Ba₂IrO₅ (001) surface [Pnma] by r²SCAN -> surface energy σ 0.47 J/m^2
Ti2Nb5Mo4 [I4/mmm] by r²SCAN -> K_0 187 GPa
Mn₆Sn₆Zr [P6/mmm] by r2SCAN, from the optical spectrum -> ħω_p (Drude) 2.53 eV
Au₃Y [Pmmn] by r²SCAN -> magnetic moment 0.00 Bohr magnetons per atom
zinc-blende AlP by r²SCAN -> lattice thermal conductivity κ_a at 300 K from r2SCAN BTE calculations 106.60 W m-1 K-1, component of the lattice thermal conductivity tensor along b at 300 K (DFT-r2SCAN, BTE) 106.60 W m-1 K-1, lattice contribution to the c-axis thermal conductivity at 300 K from Boltzmann transport theory at the r2SCAN level 106.60 W m-1 K-1, cutoff MFP giving half of the total lattice thermal conductivity at 300 K by the BTE with the r2SCAN meta-GGA 191.5 nm, κ_L (avg., isotopically pure, 300 K, r2SCAN-BTE) 106.60 W m-1 K-1, τ_4ph⁻¹/τ_tot⁻¹ for heat-carrying modes (r2SCAN-BTE, T = 300 K) 8.5 %; vs observed: thermal conductivity = 92 W/(m K) (sphalerite, 300 K), thermal conductivity = 92 W/(m K) (cubic)
CaO₆V₂ [C2/m] by r2SCAN+rVV10 -> lattice thermal conductivity κ_a at 300 K from r2SCAN BTE calculations 1.82 W m-1 K-1, component of the lattice thermal conductivity tensor along b at 300 K (DFT-r2SCAN, BTE) 5.95 W m-1 K-1, lattice contribution to the c-axis thermal conductivity at 300 K from Boltzmann transport theory at the r2SCAN level 3.06 W m-1 K-1, cutoff MFP giving half of the total lattice thermal conductivity at 300 K by the BTE with the r2SCAN meta-GGA 3.7 nm, κ_L (avg., isotopically pure, 300 K, r2SCAN-BTE) 3.60 W m-1 K-1, τ_4ph⁻¹/τ_tot⁻¹ for heat-carrying modes (r2SCAN-BTE, T = 300 K) 21.3 %
GaLa₃Se₆ [Cmc2₁] by an independent-particle absorption spectrum (r2SCAN, shifted to HSE06's gap) -> theoretical blueshift of the optical absorption onset from the electronic band gap 0.20 eV, birefringence at a wavelength of 589 nm 0.078, n at 589 nm 2.77
Hf4CuSi4 [C2/m], (001) surface by r²SCAN -> surface energy σ 2.00 J/m^2
CaCuSF [P4/nmm], temperature: 300, bands: hse06, carriers: electrons, doping: 19 by AMSET (r2SCAN's bands fitted to HSE06's, without spin-orbit coupling) -> S (AMSET, n_e = 10¹⁹ cm⁻³, T = 300 K) -159 uV/K, AMSET-calculated power factor (PF) at 300 K, maximised over electron concentration 4.2 μW/(cm K²), AMSET power factor at 300 K and optimal electron doping along the most favourable axis 4.8 μW/(cm K²), n-type power factor anisotropy at 300 K (AMSET, best-axis peak over worst-axis value at the same doping) 1.6, peak n-type ZT at 300 K with an assumed lattice thermal conductivity 0.10
Mg₂SSe [P4̄m2] by G₀W₀@r2SCAN, with spin-orbit coupling where it matters, averaged at 300 K, over all directions -> average hole effective mass (G0W0) 1.402 m_e
CaZn2F6 [P-31m] by G₀W₀@r2SCAN -> theoretical G0W0 direct quasiparticle gap 9.69 eV
O₅Y₂Zr [Cmc2₁] by HSE06 -> theoretical band-gap energy 6.16 eV
Ga₃PrZn [I4mm] by r²SCAN -> lowest principal value of ρ_e-ph at 300 K from r2SCAN with any correction for spin-orbit interaction 16.98 μΩ cm
Ag₄Sn₄Y₃ [C2/m] by r²SCAN -> theoretical band-gap energy 0.00 eV
BeO₄S [I4̄] by r2SCANh, of the electrons alone, at long wavelengths -> Δn 0.007, RI 1.517
Ag2CuTaTe4 [P-42m] by r2SCAN+rVV10 -> theoretical E_P at the smallest direct gap 0.00 eV
GeInO₃ [P3̄1m] by r²SCAN -> r2SCAN electronic dielectric constant 3.85
Cl₆CrKRb₂ [Fm3̄m] by HSE06 (remark: the magnetic order is undecided) -> magnetic moment 0.00 Bohr magnetons per atom
Hf₅In₄Rh₂ [Pbam] by r²SCAN -> theoretical density 11.72 g/cm^3, energy relative to competing phases -28 meV/atom, E_coh 5.31 eV/atom, density of states at the Fermi level 0.24 per eV per atom
NiSc₃Sn₂ (201) surface [Pnma] by r2SCAN+rVV10 (remark: perhaps lowered by a distortion) -> surface energy σ 1.41 J/m^2
InLi₂Pd [F4̄3m] by r²SCAN -> hyperbolic bandwidth 0.00 eV, metric chroma (C*) 25, perceptual lightness L* 92, a* (+ red, − green) -4, color coordinate b* 24, smallest eigenvalue of the plasma frequency tensor 7.34 eV
AgGeInS₄ [I4̄] by r2SCAN+rVV10 -> theoretical density 4.16 g/cm^3, energy relative to competing phases 9 meV/atom, E_coh 3.66 eV/atom
rhombohedral BiFeO₃, start: r²SCAN by DFT (r2SCAN) -> energy gap E_g of the r²SCAN calculation used as input to G₀W₀ 1.88 eV
CoF₆Mg [R3̄] by HSE06 -> magnetic moment 0.00 Bohr magnetons per atom
Ca₃Ga₄Rh₄ [I4̄3m] by r2SCAN, with independent particles -> 193 nm k value of the film 1.56, optical constant n of the film at a wavelength of 193 nm 1.26
ZrCu [Cm] by r²SCAN -> theoretical density 7.40 g/cm^3, energy relative to competing phases 21 meV/atom, E_coh 4.93 eV/atom, density of states at the Fermi level 0.87 per eV per atom; vs observed: ZrCu (amorphous): density = 7.404 g/cm³
PtSbTe [P2₁3] by rev-vdW-DF2 -> theoretical density 10.20 g/cm^3, density of states at the Fermi level 0.46 per eV per atom
V [Pm-3n] by r2SCAN+rVV10 (remark: the magnetic order is undecided) -> maximum local magnetic moment 0.47 Bohr magnetons, spontaneous magnetization 0.00 T, magnitude of the spin polarisation P at the Fermi energy 0.00 %, min(E_non-FM) − E_FM -3 meV per magnetic atom
matlockite-type BaClF [P4/nmm], temperature: 300, mass of: Cl, mass: 79.9 by Boltzmann equation in r2SCAN, with Cl's mass set to 79.9 -> Tr(κ_ph)/3 at T = 300 K from the phonon Boltzmann equation at the r2SCAN level, with one atomic species assigned a different mass 2.88 W m-1 K-1, phonon thermal conductivity κ_ph in the highest-κ direction at 300 K, from the Boltzmann equation with r2SCAN and a modified mass for one element 3.15 W m-1 K-1, minimum over directions of the lattice thermal conductivity κ_l at 300 K from r2SCAN Boltzmann transport with mass substitution on one element 2.33 W m-1 K-1, κ_L,max/κ_L,min at 300 K (r²SCAN, BTE, mass of one element modified) 1.35, mean phonon thermal conductivity of the isotopically pure crystal at 300 K from the Boltzmann transport equation in r2SCAN, with the mass of one element altered 2.93 W m-1 K-1, average phonon linewidth-to-frequency ratio at 300 K from the r2SCAN Boltzmann transport equation with the mass of one element modified 2.16 %
AsCTi₂ [P6₃/mmc] by r²SCAN -> magnetic moment 0.00 Bohr magnetons per atom
Si₃Sn [P4̄m2] by Meep, on r2SCAN with the gap of HSE06 -> image contrast of the mask's dense lines 91.1 %, mask's best-focus shift between two pitches 13.8 nm
Bi₆O₁₂V [R3̄] by r²SCAN -> heat of formation -1.43 eV/atom